| compound | symmetry | case | theory | remark | result |
|---|---|---|---|---|---|
| amorphous In-Zn oxide (In:Zn = 1:1) | - | Zn atom (bonded to 3 O and 1 H; to 4 O without the defect; 1.66 Å from the defect) at an O vacancy with one H 2.2 Å away (charge -1; as H on metal; the missing O was bonded to 2 In and 1 Zn; the metals nearest to the vacant site are Zn at 1.7 Å, In at 1.7 Å, In at 1.9 Å, Zn at 3.1 Å and Zn at 3.5 Å) | HSE06 on r2SCAN geometries | such values missed their lab check; a learned potential made the glass; it may ionize in a larger cell; metals trap two of the electrons, and in HSE06 such forms are almost never as stable as charge +1 | nuclear quadrupole coupling constant C_Q of ⁶⁷Zn 29.6 MHz |
| non-crystalline Si₄O₅N₂ | - | reaction Si-N + HBr → Si-Br + H-N of one molecule with one Si-N bond, for a single 1.75 Å bond selected for its low transition-state energy, attacked Si coordinated by 2 O and 2 N, leaving N by 3 Si at 115° and 129° to that bond | transition-state theory on r2SCAN+rVV10 | not checked against measurements; a learned potential made the glass; the attacked bond doesn't fully break; no tunnelling or back reaction | log10(A/s⁻¹) at 25 °C (ZPE term included in A) 13.3; intrinsic rate constant at 400 °C with the molecule in place at the bond (log10 of the value in s⁻¹) 10.1; decadic logarithm of the rate in s⁻¹, normalised per bond, with the dissolved molecules in equilibrium with 1 bar of gas at 400 °C 6.0; log10(A/s⁻¹) at 400 °C (ZPE term included in A) 12.9; intrinsic rate constant at 900 °C with the molecule in place at the bond (log10 of the value in s⁻¹) 11.1; decadic logarithm of the rate in s⁻¹, normalised per bond, with the dissolved molecules in equilibrium with 1 bar of gas at 900 °C 6.0 |
| fluorinated monoclinic HfO₂(1̄11) surface with 18.3 F atoms per nm² | - | one impact of a neutral 50 eV Ne atom, normal incidence, aimed 0.1 Å from the highest Hf atom, on a line passing 0.54 Å from an F 1.8 Å above the top and 0.10 Å from an Hf at the top, slab at 0 K | r2SCAN | not checked against measurements; one trajectory, not a mean | post-impact energy of the relaxed slab and all species leaving it, kinetic energy excluded, with respect to the original slab and the isolated projectile 8.17 eV |
| Be on Ta's site in amorphous TaB2 | - | mean over sites | r2SCAN | not checked against measurements; a learned potential made the glass | E_sub (vs. bulk Be and bulk Ta) 1.90 eV |
| monoclinic Ga₂O₃ | - | F_{O}–Ca_{Ga} pair, charge +1, spin 1/2, on the O site with 3 Ga at a mean 1.91 Å and the Ga site with 6 O at a mean 2.00 Å, about C1 symmetry, nucleus: F with 2 Ga at 1.90 to 2.18 Å and 1 Ca at 2.24 Å, part of the defect, 3.58 Å from the atom with the most spin | r2SCAN on HSE06 geometries | - | spin density integrated over the atom's Voronoi cell 0.000 electrons |
| reaction TaCp(CO)2* → Ta(CO)2* + (Cp)* on N-terminated ε-TaN(10-11) | - | - | harmonic transition-state theory on RPBE//rev-vdW-DF2 | a pose with a barely broken bond is lower; a much lower path may exist | log10 of the forward rate coefficient in s⁻¹ at 200 °C 0.0; log10 of the forward rate coefficient in s⁻¹ at 300 °C 2.3; log10 of the forward rate coefficient in s⁻¹ at 400 °C 3.9 |
| ZnTe | F4̄3m | Pb_{Zn} | DD-RSH-CAM | a further charge may be stable | maximum stable charge state 2 e |
| non-crystalline SiOₓ of composition x = 1.75 (Si₄₀O₇₀ cell) | - | reaction Si-Si + H2 → Si-H + H-Si of one molecule with one Si-Si bond, 2.37 Å bond (chosen for low TS and low product), Si attacked with 3 O and 1 Si neighbours, leaving Si with 3 O and 1 Si neighbours at 107°, 110° and 112° to the bond | PBE0-D3(BJ) on r2SCAN+rVV10 geometries | the glass is a bond-switching model | calculated band gap Eg at Γ of the pristine host (no molecule present) 6.54 eV; calculated reactant-state energy gap of the cell at the Gamma point (molecule alongside) 6.55 eV; calculated HOMO–LUMO gap of the transition-state cell at Γ 5.89 eV; calculated band gap Eg of the simulation cell (Γ point, product) 6.61 eV |
| amorphous ternary oxide containing indium and zinc in a mole ratio of 1 to 5 | - | Zn atom (bonded to 3 O and 1 H; to 4 O without the defect; 1.60 Å from the defect) at an O vacancy holding one H (charge -1; as H on metal; the missing O was bonded to 1 In and 3 Zn; nearest metals Zn at 1.6 Å, Zn at 1.9 Å, In at 2.1 Å, Zn at 2.5 Å and Zn at 3.1 Å) | r2SCAN | not checked against measurements; a learned potential made the glass; it may ionize in a larger cell; metals trap two of the electrons, and in HSE06 such forms are almost never as stable as charge +1; without the cell's charged background, about 0.2 eV higher per unit of positive charge; with the core hole its sign may differ | initial-state chemical shift of the Zn 1s binding energy from its mean in the defect-free film 0.61 eV; initial-state zinc 1s core-electron binding energy minus that of the same atom without the defect 0.58 eV |
| pre-reactive complex for the protonolysis reaction HfF₄ + CH₃CH₂OH → Hf(CH₃CH₂O)F₃ + HF in the gas phase | - | spin-zero state | ωB97X-D3(BJ) | - | molar entropy at 298 K and 1 bar referenced to the isolated reactants -133.8 J/(mol K); Σq_Hirshfeld (atoms of reactant 1) -0.27 e |
| the reaction SiClI2* → SiClI* + I* on Si-terminated HfSi(210) (axes b < c < a) | - | - | rev-vdW-DF2 | - | TS Si···I distance (bond cleavage) 3.26 Å; abs(ν_imag) at the TS, rigid slab 64 cm^-1; net charge on the adsorbate at the saddle point (Bader partitioning) -0.82 e; ZPE difference between transition state and initial state -0.01 eV |
| substitutional vanadium on an tungsten site in a-W₄N | - | average over sites | RPBE on r2SCAN geometries | not checked against measurements; a learned potential made the glass; some hops differ from the host atom's; sites were chosen for an easy hop of the host's atom | attractive interaction energy with a neighbouring W vacancy (negative if repulsive) -0.08 eV; ΔQ relative to W self-diffusion (ΔEm − Eb, vacancy mechanism, Eb > 0 for attraction) -0.04 eV |
| clean Cu(100) | - | ordered monolayer of the phosphonic acid C11H23O3P (R-PO(OH)2 → RPO3H* + ½ H2, R = undec-10-enyl), areal density 5.26 nm⁻², 2-molecule supercell | rev-vdW-DF2 | not checked against measurements | work function Φ of the uncoated substrate 4.81 eV |
| interstitial hydrogen near the interface between SiO₂ and Si(111) | - | depth of 0.1 Å in amorphous SiO₂ from interface 1, 2 Si neighbor(s) in charge state +1, 1 Si neighbor(s) in charge state -1 | HSE06 | one site in one model; its rebonding leaves an atom further out short of a bond; this method missed its lab check | effective correlation energy U_eff at charge state 0 -0.20 eV |
| amorphous In2O3 | - | In atom (bonded to 6 O; 3.44 Å from the defect) at an O vacancy holding one H (charge +1; as H on metal; the missing O was bonded to 3 In; nearest metals In at 2.1 Å, In at 2.2 Å, In at 2.3 Å, In at 3.1 Å and In at 3.2 Å) | HSE06 on r2SCAN geometries | such values missed their lab check, which had only other elements; a learned potential made the glass | ¹¹⁵In NQCC (C_Q) -215 MHz |
| amorphous ternary oxide containing gallium and zinc in a mole ratio of 2 to 1 | - | Ga atom (bonded to 4 O; 3.67 Å from the defect) at an O vacancy (charge +2; the missing O was bonded to 2 Ga and 1 Zn; nearest metals Zn at 2.2 Å, Ga at 2.9 Å, Ga at 3.4 Å, Ga at 3.4 Å and Zn at 3.4 Å) | r2SCAN | not checked against measurements; a learned potential made the glass; includes a lasting rearrangement of the glass; without the cell's charged background, about 0.2 eV higher per unit of positive charge; with the core hole its sign may differ | initial-state chemical shift of the Ga 1s binding energy from its mean in the defect-free film 0.34 eV; initial-state gallium 1s core-electron binding energy minus that of the same atom without the defect -0.06 eV |